Calculated properties

A W(V) center in intermetallic VPtGa (Cmcm) (sublattice concentration 1/8) was studied in r2SCAN, where its lattice parameter a equals 4.351 angstrom, its lattice constant b equals 7.587 angstrom, its lattice parameter c equals 5.386 angstrom, its mean distance between the dopant and its 14 nearest neighbours equals 2.834 angstrom and its relative change in volume per atom equals 0.275 %.

Within r2SCAN, the hafnium bismuth silicide Hf₁₈BiSi₁₁ (Amm2) is found to have a lattice parameter a of 11.07 angstrom, a lattice constant b of 9.970 angstrom and a lattice parameter c of 9.999 angstrom.